First-principles data

| formula | case | method | bond angle B-O-B [degrees] |
|---|---|---|---|
| hexagonal BN | O-O pair (O_N–O_N), at the measured lattice, charge 0, C1 symmetry, atom: the defect's O with the longer distance to its nearest B, with 2 B as neighbours | r²SCAN | 125 |